Formula & observed & Theory & Bulk resistivity at room temperature [μΩ cm] \\
\hline
MnP-type NiGe & NiGe (Pnma): resistivity 15 μΩ cm (film) & DFT-PBEsol & 10.3 \\